r²SCAN run on Al3Co2Cu2 (space group I4/mmm, #139), at a pressure of 3 GPa finished: lattice parameter a = 2.964 Å, c-axis length = 19.06 Å, crystal density = 6.465 g/cm^3, average nearest-neighbor distance = 2.451 Å, mean distance between the aluminum site and the 14 closest atoms = 2.692 Å